First-principles data

Calculations on the (100) surface of CaLa2Ni2 (Cmmm) (4.1 Å film) with r²SCAN yield an E_vac − E_F of 2.17 eV.
Calculations on the (010) surface of Ca6Zn5Ga (Cmmm) (22.9 Å film) with HSE06 yield an E_vac − E_F of 3.07 eV.
Calculations on the rhombohedral ordered Ba2Si0.5Ge0.5(11-20) surface (R-3m) (slab thickness = 11.1 Å) with rev-vdW-DF2 yield an E_vac − E_F of 2.47 eV.
With r²SCAN+rVV10, we obtain for the point defect V_{Te} (q = 0) in a sheet of Cr2PdTe6 (36-site supercell) an E_vac − E_F of 5.30 eV.
With HSE06, we obtain for the orthorhombic CrRu3(1 0 0) surface (Imm2) (slab thickness = 8.0 Å) an E_vac − E_F of 4.27 eV.
Calculations on the tetragonal Zr2PdZn2(1 0 1) surface (P4/mbm) (slab thickness = 10.0 Å) with vdW-DF-C09 yield an E_vac − E_F of 3.21 eV.
Calculations on the monoclinic Nb2NiGe2(1 0 0) surface (C2/m) (slab thickness = 8.6 Å) with vdW-DF3-opt1 yield an E_vac − E_F of 4.43 eV.
Calculations on the tetragonal SrCa2Pd2(1 0 0) surface (P4/mbm) (slab thickness = 15.8 Å) with r²SCAN yield an E_vac − E_F of 2.92 eV.
With PBEsol+U, we obtain for the (110) surface of Mg3Gd (Fm-3m) (7.7 Å film) (remark: not the ground state) an E_vac − E_F of 3.66 eV.
Calculations on the orthorhombic Ru2CuAl3(0 1 0) surface (Cmmm) (slab thickness = 18.7 Å) with GGA-PBEsol yield an E_vac − E_F of 4.82 eV.
With vdW-DF-cx, we obtain for the rhombohedral Zr4C3P(11-20) surface (R-3m) (slab thickness = 5.1 Å) an E_vac − E_F of 3.30 eV.
Calculations on the hexagonal InSnSb(11-20) surface (P6_3mc) (slab thickness = 8.5 Å) with SOGGA yield an E_vac − E_F of 4.05 eV.
Calculations on the orthorhombic MnAu5Cu6(0 0 1) surface (Immm) (slab thickness = 17.8 Å) with r²SCAN yield an E_vac − E_F of 4.72 eV.
With r²SCAN, we obtain for a (100) film of BaNiO2 (about 14 Å thick, with S for the outermost O) an E_vac − E_F of 3.98 eV.
Calculations on a (010) film of MoPt5 (about 12 Å thick, with Ni for the outermost Pt) with v2-sregTM yield an E_vac − E_F of 4.67 eV.
Calculations on the rhombohedral Sc2GeS(10-10) surface (R-3m) (slab thickness = 6.4 Å) with GGA-PBEsol yield an E_vac − E_F of 3.75 eV.